{"formula": "CaReF6", "sg": "R-3", "xc": "SevenNet-0+D3(BJ) (machine-learned potential)", "lowest zone-center optical phonon frequency (negative if imaginary) [cm⁻¹]": 80.57}